Computed values

| formula | space group | case | functional | remark | result |
|---|---|---|---|---|---|
| amorphous Al2O3 on amorphous SiO2 | - | Al atom (bonded to 3 O at 1.77 to 1.78 Å and 1 Si at 2.39 Å; 1.6 Å from the defect's centre; 2.0 Å into the amorphous Al2O3 from the interface) at an O vacancy (charge 0; 0.6 Å into the amorphous Al2O3 from the interface) in a stack | r2SCAN ΔSCF on HSE06 geometries | atoms' shifts narrowly missed their lab check; one small model of the interface; the frozen core made Al's shifts 12% off in test molecules | core-level shift (CLS) of Al 2p from its mean binding energy inside the pristine (defect-free) amorphous Al2O3 -1.02 eV |
| bare (110) face of tungsten | - | reaction Mo(PhEt)2 → C16H19Mo* + H* (by C-H scission; Mo(PhEt)2 = bis(ethylbenzene)molybdenum) at a full inhibitor layer of butanethiol (bound by BuSH → C4H9* + S* + ½ H2; 2.7 per nm²), in-plane cell area 1.48 nm², pressure of the gas 10 Pa | transition-state theory on optB88-vdW//r2SCAN+rVV10 | not checked against measurements; a structure isn't fully relaxed; an unconfirmed saddle; assumes that the H is carried off; the inhibitors move aside, over an unknown barrier; with estimated vibrations | log10 of the net turnover frequency in s⁻¹ at 150 °C, neglecting competing reactions -1.8; log10 of the net turnover frequency in s⁻¹ at 250 °C, neglecting competing reactions -2.1; log10 of the net turnover frequency in s⁻¹ at 350 °C, neglecting competing reactions -2.2 |
| amorphous In-Ga-Zn oxide (In:Ga:Zn = 4:2:3) | - | In atom (bonded to 5 O; 3.86 Å from the defect) at interstitial H (charge +1; as a hydroxyl; nearest metals Zn at 2.3 Å, Zn at 2.4 Å, In at 2.7 Å, In at 2.8 Å and Ga at 2.9 Å) | HSE06 on r2SCAN geometries | such values missed their lab check, which had only other elements; a learned potential made the glass; the structure isn't a minimum in HSE06; includes a lasting rearrangement of the glass | ¹¹⁵In quadrupole coupling C_Q (eQV_zz/h) 122 MHz |
| silica | P3_121 | α-quartz structure, (0001)[-12-10] shear, all other stress components relaxed | r²SCAN | the indices depend on the axes' setting, which may be turned 180° about c from the usual one | relative volume change at 1.4% shear strain 0.0 %; relative volume change at 3.5% shear strain 0.1 %; relative volume change at 7% shear strain 0.3 %; relative volume change at 10.5% shear strain 0.5 % |
| AlMe2Cl adsorbed on AlN(0001), with OH on three in four of the top Al atoms and H2O on the rest | - | non-dissociative adsorption, θ = 1.00 nm⁻² | HSE06-D3//r2SCAN+rVV10 | not checked against measurements; the slab has an unscreened polarization field; counts from the monomer, though the vapour can be largely dimers; the surface is metastable, as it has a lower form | adsorption energy (negative if bound) -1.87 eV |
| (2×1) phase of H-covered Si(001) | - | reaction GeH2(g) + H* → GeH3* (insertion in a surface bond) at a surface Ge atom next to Si, 2.36 nm² slab cell | transition-state theory on HSE06-D3(BJ)//r2SCAN+rVV10 | not checked against measurements | log10 of the surface reaction rate constant in s⁻¹, starting from the adsorbed state, at 400 °C 11.9 |
| face-centered cubic iridium | - | B_i, ground-state configuration along the migration path | RPBE | the same calculation in PBEsol missed its lab check | one third of the trace of the isotropic elastic dipole tensor, Tr(P)/3 (positive if the defect expands the lattice) 18.7 eV |
| tetragonal yttrium dicarbide | - | Fuchs–Sondheimer p = 0, no grain-boundary scattering, averaged over orientations | RPBE + a Boltzmann size-effect model | not checked against measurements; its bulk resistivity comes from a calculation that missed its lab check | 295 K resistivity of a square nanowire, 5 nm × 5 nm cross-section 39.5 μΩ·cm; 295 K resistivity of a square nanowire, 10 nm × 10 nm cross-section 28.4 μΩ·cm; 295 K resistivity of a square nanowire, 20 nm × 20 nm cross-section 22.9 μΩ·cm; 295 K resistivity of a square nanowire, 50 nm × 50 nm cross-section 19.8 μΩ·cm |